Computed values

We ran rVV10 on LuAu2 (I4/mmm) and found that its atomic volume is 21 Å3/atom.